Calculated properties

Compound	Space group	Theory	Remark	Mixing energy relative to Ta₂Se₈I and Nb₂Se₈I in the I422 structure [meV per atom]
TaNbSe8I	I422	r2SCAN	doubtful: it includes the strain energy of another functional's geometry	0.059